DFT results

Task: estimate the HSE06+D3 result for orthorhombic PdGeS3 in Pmma.
Answer: calculated Eg (direct) 2.09 eV, calculated density 4.48 g/cm^3 and energy relative to the most stable decomposition products 9 meV per atom
Measurements on PdGeS3 (monoclinic) find a density of 4.298 g/cm³ (X-ray density).

Task: estimate the HSE06 hybrid DFT result for tetragonal LaMgSbO in P4/nmm.
Answer: calculated Eg (direct) 1.56 eV

Task: estimate the r2SCAN meta-GGA result for hexagonal K3BaSbTe in P-6m2.
Answer: calculated Eg (direct) 1.39 eV

Task: estimate the HSE06 hybrid DFT result for Sr2AuAs in Fm-3m.
Answer: calculated Eg (direct) 1.11 eV